Simulation summary

Cd2Hg4STe5 (P3m1, #156) | DFT (PBEsol) | min. optical phonon freq. at Γ (imag. as negative): 14.92 1/cm